Calculated properties

With GGA-PBE, we obtain for HfSiN2O (P2_1) a mean distance from the Hf site to its 4 nearest neighbours of 2.027 Å.
Calculations on RbTl2Bi (Fm-3m) (-0.8% biaxial strain in the (001) plane) with CHGNet 0.3.0 (machine-learned potential) yield a volume of 36 Å³/atom.
Calculations on CaHgI3 (R3c) with PET-MAD-S 1.6 (machine-learned potential) yield a lowest optical phonon at the zone centre (negative if imaginary) of -52.62 cm⁻¹.
Calculations on an atomically thin sheet of Fe2SbPSe6 with GGA-PBEsol (remark: doubtful) yield a work function of 4.5 eV.
With GGA-PBEsol, we obtain for MnFeCo6 (P4/mmm) a density of states within about 0.2 eV of the Fermi level of 1.523 states/eV per atom, a spin polarisation near the Fermi level of -17.80 % and a largest spin moment on one atom of 2.565 μB.
Calculations on TiSiC2 (P3m1) (+2% biaxial strain parallel to (0001)) with DFT-LDA yield a lattice constant a of 3.215 Å, a lattice constant c of 15.58 Å, a density of 3.572 g/cm³, a mean distance to the nearest neighbour of 1.928 Å, a shortest distance from Ti to its first shell of neighbours of 1.973 Å and a longest distance from Ti to its first shell of neighbours of 2.050 Å.
With GGA-PBE, we obtain for Mn2Fe4HgGe (R-3m) (remark: not the ground state) a density of states within about 0.2 eV of the Fermi level of 1.419 states/eV per atom, a spin polarisation near the Fermi level of -8.90 % and a largest spin moment on one atom of 2.101 μB.
Calculations on Pb3ZrTi2O9 (P4/mmm) with HSEsol yield a calculated smallest direct gap of 2.990 eV.
Calculations on Ba3Ti2SnO9 (Cmmm) (under 2.5 GPa pressure) with rev-vdW-DF2 yield a calculated band gap of 2.3 eV.
With SevenNet-l3i5 (machine-learned potential), we obtain for WAl2 (Fm-3m) an energy of formation of 0.8 eV/atom.
With r²SCAN, we obtain for an atomically thin sheet of HfSSe (uniaxial ε = +1.6% along the shortest lattice translation) (remark: doubtful) an electron affinity of 4.9 eV.
With SevenNet-0 (machine-learned potential), we obtain for Sr2ScNbO6 (P4/mmm) an elastic constant C44 of 58.17 GPa, a Poisson's ratio (Hill average) of 0.274, a longitudinal speed of sound in a polycrystal of 7.100 km/s, a transverse speed of sound in a polycrystal of 3.959 km/s and an elastic Debye temperature of 547.4 K.
Calculations on an atomically thin sheet of Sb2STe2 (under an in-plane biaxial strain of -2.4%) with GGA-PBE yield an electron affinity of 4.1 eV.
Calculations on BaCaHf2O6 (Fm-3m) with LAK yield a calculated smallest direct gap of 4.365 eV.
Calculations on an atomically thin sheet of W2Mo2Se3STe4 (under an in-plane biaxial strain of +0.5%) with GGA-PBE yield an energy relative to the unstrained cell of 0.550 meV/atom and a mean in-plane stress, positive in tension of 0.593 N/m.
Calculations on Ti3Ni3Ge2Si (P-6) with optB88-vdW yield an energy of formation of -0.7 eV/atom.